DFT results

We ran r²SCAN on Zr₆NbBi (Amm2) and found that its ρ is 7.779 g/cm³, its mean nearest-neighbour distance is 2.989 angstrom, its unit cell dimension a is 5.010 angstrom, its lattice constant b is 6.969 angstrom, its unit-cell edge length c is 10.39 angstrom and its average bond length from Zr to its 10 closest atoms is 3.151 angstrom.

We ran r²SCAN on a neutral Ag-on-Ca antisite in CaYAgIn (F-43m) (32-atom cell, from the pure elements) and found that its formation energy E_f is 1.2 eV.

We ran HSE06 on the (10-10) surface of NbMnAs (P-62m) (16.7 Å film) (remark: not the ground state) and found that its magnetic moment per atom is 1.1 μB/atom.

When the (001) surface of Mn6FeCo5 (Immm) (11.9 Å film) is calculated with PBEsol, the electron work function is 4.8 eV.

We ran PET-OMAD-S (machine-learned potential) on GaB₃N₃P (P3m1) and found that its bulk modulus B is 232 GPa.

We ran HSE06 on PrAlH₆ (R3̄m) and found that its magnetic moment per atom is 0.2 μB/atom.

When substitutional indium on the gold site (site 2 of 3) in BaAu₁₂ (C2/m) (sublattice concentration 1/24) is calculated with r2SCAN+D3(BJ)-ATM+SOC (remark: doubtful: it includes the strain energy of another functional's geometry), the substitution energy is -0.5 eV.

When the (110) surface of AgAlO2 (I-42d) (8.7 Å film) is calculated with r2SCAN+D3(BJ) (remark: doubtful: it includes the strain energy of another functional's geometry), the surface energy is 1.7 J/m².

We ran r²SCAN on Ga₆AsP₄Sb (P1) and found that its ΔEf is -0.3 eV per atom.

We ran PBEsol on Ba₂AgSbO₆(100) (I4/m) (5.6 Å thick) and found that its surface energy is 0.9 J/m².

We ran LDA on neutral tin on the magnesium site in Mg₂YSnN (P4/mmm) (pure-element reservoirs, 30-atom supercell) (remark: doubtful: it includes the strain energy of another functional's geometry) and found that its formation energy E_f is 2.0 eV.

When rubidium aluminate(110) (I4̄2d) (15.8 Å thick) is calculated with r2SCAN+D3(BJ)-ATM, the theoretical min. direct gap is 3.640 eV.

When ZrVTe₄ (P2/m) is calculated with rVV10, the average volume per atom is 29 Å3/atom.

When substitutional lead on the aluminum site (site 2 of 2) in InAl₂B₂As₅ (Cm) (sublattice concentration 1/6) is calculated with SOGGA, the substitution energy is 2.2 eV.

We ran PBEsol on TiFeCuAl(110) (F4̄3m) (16.6 Å thick) and found that its surface energy is 2.1 J/m².

We ran r2SCAN+D3(BJ) on CaBiO₂I(100) (I4mm) (8.0 Å thick) and found that its conduction band minimum below the vacuum level is 2.8 eV.

We ran r²SCAN on a neutral native oxygen interstitial in Sr₄RuFe₃O₁₂ (P4/mmm) (40-atom supercell) (remark: doubtful) and found that its electronic density of states near the Fermi level (within about 0.4 eV) is 0.181 states/eV per atom and its total magnetic moment per cell is 29.96 μ_B.

When substitutional potassium on the titanium site in dititanium carbide (I4₁/amd) (sublattice concentration 1/16) is calculated with r²SCAN (remark: doubtful: it includes the strain energy of another functional's geometry), the substitution energy is 6.0 eV.

When a neutral Te interstitial in La2AsTe (P4/mmm) (32-atom cell) is calculated with PBEsol, the electronic density of states near the Fermi level (within about 0.4 eV) is 0.454 states/eV per atom.

When Sb substituting for As in InGaPAs (P2221) (1 in 8) is calculated with HSE06, the theoretical largest energy gap near the Fermi level is 1.032 eV and the theoretical energy gap between occupied and unoccupied states is 1.032 eV.

We ran HISS on calcium oxide(0001) (P6₃/mmc) (9.5 Å thick) and found that its E_vac − E_VBM is 5.8 eV.

We ran HSE06 on ZrS (P4/nmm) and found that its electronic density of states near the Fermi level (within about 0.4 eV) is 0.503 states/eV per atom.

When irarsite (IrAsS) (P2₁3) is calculated with HSE06, the theoretical bandgap is 2.5 eV.

When ScTlGeBr₆ (P312) is calculated with PBEsol, the bulk modulus B is 17 GPa.